Simulation summary

formula, space group, system, functional, volume [Å³ per atom]
Ta2Ni4Ir3Al6, "R-3m, No. 166", spin polarization neglected, DFT-r2SCAN, 14.1
PbSbTeSeI, "Pnma, No. 62", -, r2SCAN+rVV10, 33.8